{"compound": "ordered AlP0.75Sb0.25", "space_group": "R3m", "method": "rev-vdW-DF2", "calculated minimum direct band gap [eV]": 0.603}
{"compound": "O2Ti(B)", "space_group": "C2/m", "system": "uniaxial [010] strain of +2%", "experiment": "unstrained TiO2 (anatase, I41/amd): smallest direct gap 3.5 eV", "method": "DFT-PBE", "calculated minimum direct band gap [eV]": 2.847}